DFT results

When hafnium lead carbide MAX phase is calculated with r2SCAN + spin-orbit coupling (remark: not checked against measurements), the product of bulk resistivity and electron mean free path for current along a, with constant mean free path is 10.3 ×10⁻¹⁶ Ω m², the resistivity–mean free path product for transport along c, constant-λ approximation is 59.2 ×10⁻¹⁶ Ω m² and the (ρ₀λ)_avg, average over transport directions, constant mean free path is 14.2 ×10⁻¹⁶ Ω m².